DFT results

Within PET-OMAD-S (machine-learned potential), Ga3Al2N2As3 (11-20) (space group R3m) (7.3 Å film) is found to have a surface energy of 0.23 J/m².